DFT (PBE) run on monoclinic ordered Ga0.75Al0.125In0.125N in Pm finished: energy of mixing from Ga3AlN4 and Ga3InN4 in the Pmc21 structure = 13.47 meV/atom